Computed values

[DFT-r2SCAN] Cu₂SnSe₂S [Cmc2₁, No. 36]: states at the Fermi level = 0.006 per eV per atom
[DFT-r2SCAN] BaSr4Cu2N4 [P4/ncc]: electrons per atom (filled shells, Ba 5p) = 6.0, band centre from the valence band top (filled shells, Ba 5p) = -13.41 eV, electrons per atom (filled shells, Cu 3d) = 9.5, band centre from the valence band top (filled shells, Cu 3d) = -2.75 eV, electrons per atom (filled shells, N 2p) = 4.7, band centre from the valence band top (filled shells, N 2p) = -1.72 eV